r2SCAN+rVV10 gives a hexagonal wurtzite Al0.67Sc0.33N(0001) slab between the Ti-terminated (111) surfaces of two TiN electrodes shorted together (8 cation planes thick, ordered alloy with zigzag chains of the rarer cation, rock-salt TiN strained to fit the film, abrupt single-domain model, polarized from bottom to top, with one added H atom in the layer of cation plane 2 from the bottom, one per 55 Å², neutral cell, planes counted from the interface that the polarization points away from) (remark: not checked against measurements; the electrode is strained by up to 5.6%) a density of states at the Fermi level in cation plane 7 of 0.0058 per eV per cation and a density of states at the Fermi level in cation plane 8 of 0.020 per eV per cation. rev-vdW-DF2 gives the reaction Mo(cyclo[C(CH2)CHCHCHCHCH])(PhMe)* → Mo(PhMe)* + cyclo[C(CH2)CHCHCHCHCH]* on Mo(110) a magnitude of the transition state's imaginary frequency (rigid slab) of 110 cm-1, a net Bader charge on the adsorbate in the transition state of -2.37 e and a zero-point correction to the forward barrier of 0.00 eV. rev-vdW-DF2 predicts that the band of the bend of NH bonded to two Si (mixed with the antisymmetric Si-N stretch of NH bonded to two Si; one mode per cell) at the reacting site after the step O-H* + Hf(NMe2)4 → O-Hf(NMe2)3* + HNMe2 on (0001)-oriented β-Si3N4 with 6.0 OH and 6.0 NH surface species per nm² (cell covering 1.5 square nanometres) (remark: such values missed their lab check in r2SCAN+rVV10; the product may have lower forms) has a harmonic wavenumber of 1143 cm-1. rev-vdW-DF2//r2SCAN+rVV10 gives the etch step (*O)SiF3 + HF(g) + NH3(g) → *OH + NH3(g) + SiF4(g) (HF breaking the last Si-O back bond, with NH3 as the proton's relay; once the site has reacted with 1 HF) on amorphous SiO2 surface with an OH density of 4.1 nm⁻² (Si site, starting bonds (Å): F 1.56, F 1.57, F 1.57, O 1.59, cell 1.45 nm²) (remark: not checked against measurements; one patch of a glass that a learned potential made; one site of one small amorphous model; the product is barely a minimum; the surface is metastable, as it has a lower form) a reaction energy (from the separated reactants to the adsorbed products, before desorption) of -1.05 eV. RPBE on r2SCAN geometries predicts that the recoil ejection of F from the surface of (110)-oriented Si slab with one Si-H bond per top atom, to which 0.8 HF per nm² is then added (F recoil perpendicular to and away from the surface, outermost site, 1 F–Si surface bond, cell area 1.25 nm², 0 K) (remark: the same calculation in r2SCAN missed its lab check on differences between elements' cohesive energies) has a frozen-atom removal energy (to take neutral F far away with every atom frozen) of 5.83 eV. r2SCAN+rVV10 predicts that polar orthorhombic (Pca2_1) ZrO2, Ca on 3.12% of cation sites, compensating O vacancies on 1.56% of O sites, uncompensated O vacancies on 3.12% of O sites (σ = 0, one Zr31CaO61 SQS supercell, coherent polarization reversal with polar/spacer layer exchange) (remark: this method missed its lab check; an electronic state is unsure; real films switch at far lower fields) has an intrinsic coercive field from the path's steepest slope (forward) of 7.1 MV/cm and an intrinsic coercive field from the path's steepest slope (backward) of 4.5 MV/cm. harmonic transition-state theory on optB88-vdW//rev-vdW-DF2 gives SiCl4* ⟶ SiCl3* + Cl* on a 9.1 nm⁻² Cl-precovered, Si-terminated NbSi2(10-12) surface (1.53 nm² of surface per periodic cell) (remark: the same calculation in rev-vdW-DF2 missed its lab check on clean surfaces' barriers; the layer has a lower arrangement that the search missed; the barrier may be too high, as the path starts above the reactants' lowest state; the surface itself rearranges; counts from the reactant's rearranged layer; the top may be too high, as its layer is in a higher form than the reactant's; the search may have missed a lower arrangement of the layer; may include a further rebuilding of the surface; the barrier may be too low, as DFT didn't follow the whole path; may be too fast, as any rise to the separated fragments isn't counted) a log10 of the reaction probability per collision from the gas (300 °C, if the layer doesn't block it) of -17.3. PBEsol at r2SCAN's lattice predicts that the Sc–C complex (Sc_Hf–C_O) in monoclinic hafnium oxide [P2_1/c] (charge +1, at a 3-fold site of O, C1 symmetry, local vibrational mode: the only one, mainly a stretch of O-C) (remark: its lab check passed, but had no case like this; the ground state's spin is unsure) has a harmonic wavenumber of 1288 cm-1. HSE06 on r2SCAN geometries predicts that an O atom (neighbours Ga at 1.82 Å (which has 3 O), In at 2.15 Å (5 O), In at 2.20 Å (6 O); 3.65 Å from the defect) at an O vacancy holding one H (charge 0; as H on metal; the missing O was bonded to 1 In, 1 Ga and 2 Zn; nearest metals Zn at 1.9 Å, Ga at 1.9 Å, Zn at 2.4 Å, In at 2.4 Å and Ga at 2.6 Å) in a-In–Ga–Zn–O with cation ratio In:Ga:Zn = 3:2:1 (remark: a learned potential made the glass; this form is never the stable one in HSE06) has a net s spin on the atom (in its PAW sphere) of 0.003 electrons and a net p spin on the atom (in its PAW sphere) of 0.061 electrons. ωB97M-V/C-PCM//B3LYP-D4 gives the Ge-Ge bond-breaking attack of NH2O⁻(aq) on the GeH(GeH3)(OH)-GeH3 cluster model of germanium (associative pathway, 3 additional explicit waters, etchant concentration 1 mol/L) (remark: this method missed its lab check; the change with temperature is unreliable; ωB97M-V's barriers for Ge and SiGe are far above those from measured etch rates) a log10 of the Eyring rate per bond in s⁻¹ (80 °C, 1 mol/L of etchant) of 2.5. r²SCAN predicts that interstitial H in amorphous In-Si oxide (In:Si = 14:1) (152-atom sample no. 6) (remark: a learned potential made the glass; the activation energy is too high, to judge by measurements on In-Ga-Zn oxides) has a long-range migration barrier from the deepest site (charge +1) of 1.33 eV. r²SCAN predicts that Rh at the coincidence interface of Cu(111) with Ru(0001) (one solute atom per 0.72 nm², matched at 13:12 surface cells, rotated by 16.1°, Ru strained by -2.7% and -2.7%) (remark: not checked against measurements; an idealized interface, with no sites tried inside the Ru; the conductor would break within itself first) has a free-surface segregation energy from a substitutional site in bulk Cu (negative if bound) (solute on the Ru fracture surface) of 0.95 eV. RPBE ΔSCF on r2SCAN+rVV10 geometries gives a Cl atom (bonded to Ta, and to Ni of the surface; Cl-Ta 2.44 Å, Cl-surface Ni 2.31 Å) of intact adsorbed TaCl5 on bare (010) surface of NiSi (space group Pnma, b < a and b < c) (at a coverage of 0.89/nm²) (remark: not checked against measurements; the thin slab distorts; the surface is metastable, as it has a lower form; at best metastable, as a reacted form is lower) a core-level Cl 2p3/2 binding-energy shift (relative to Cl bonded to Ta in gaseous TaCl5, a mean over 5 such atoms, after adding the adsorbate-free surface's work function) of -2.50 eV. HSE06 on r2SCAN geometries predicts that germanium (space group Fd-3m) with a substitutional zinc concentration of 1.4×10²¹ atoms/cm³ (3.12 at.%) (non-SOC calculation, ordered array of neutral impurities, host at its undoped r2SCAN lattice constants, conduction band edge defined at L) (remark: not checked against measurements) has a dopant scattering potential for holes (rms matrix element times cell volume, between states 0.78 Å⁻¹ apart and 0.40 eV from the band edge) of 160 eV Å³. PBE0-D3(BJ)/SMD//B3LYP-D4 predicts that the aqueous cleavage of the Zn-Se bond of Zn(OH)(H2O)2-SeH (a cluster model of ZnSe) by HBr (3 further explicit waters, etchant at 1 mol/L, its parts already together, a path on which the metal first binds the new group) (remark: this method missed its lab check; the change with temperature is unreliable; the metal has fewer neighbors than in many solids, so may react far more easily than its film; the metal may hold too few waters; ωB97M-V's barriers on metals are below measured ones) has a log10 of the Eyring rate per bond in s⁻¹ (80 °C, 1 mol/L of preassociated etchant) of 4.0. r2SCAN on HSE06 geometries gives a Cr-for-Ti substitution in anatase (titanium dioxide) (charge 0, spin 1, about C2v symmetry, nucleus: Ti with 6 O at 1.94 to 1.98 Å, 3.75 Å from the atom with the most spin, mean of 2 alike) (remark: hardly checked against measurements for such a metal; in a test radical the isotropic part was over 25% off the all-electron value) an isotropic ⁴⁷Ti hyperfine coupling a of 0.86 MHz and an axial ⁴⁷Ti hyperfine coupling b (A∥ = a + 2b) of -0.10 MHz.